Calculated properties

formula	system	method	remark	bond dissociation energy (BDE) at 0 K [eV]
AlI → Al + I (gas phase)	-	PBE0-D3(BJ)//ωB97X-D3(BJ)	not checked against measurements	3.67
the gas-phase dissociation BCl(NMe2) → B(NMe2) + Cl	-	PBE0-D3(BJ)//ωB97X-D3(BJ)	not checked against measurements	4.03
gas-phase dissociation ZnCl(OPh) → Zn(OPh) + Cl	-	ωB97M-V//ωB97X-D3(BJ)	not checked against measurements	4.46
Cl atom loss from gaseous Ge(SiCl$_3$)Cl$_3$ to form Ge(SiCl$_3$)Cl$_2$	-	ωB97M-V//ωB97X-D3(BJ)	not checked against measurements	3.82
gas-phase dissociation BH3(thf) → BH2(thf) + H	thf: tetrahydrofuran	r2SCAN-D4//ωB97X-D3(BJ)	not checked against measurements	4.10
H atom loss from gaseous SiHBrI$_2$ to form SiBrI$_2$	-	ωB97M-V//ωB97X-D3(BJ)	not checked against measurements	3.62
Sn(SH)$_2$ → Sn(SH) + SH (gas phase)	-	r2SCAN-D4//ωB97X-D3(BJ)	not checked against measurements	3.09
Br atom loss from gaseous SbH$_2$Br to form SbH$_2$	-	B2GP-PLYP-D3(BJ)//ωB97X-D3(BJ)	not checked against measurements	2.67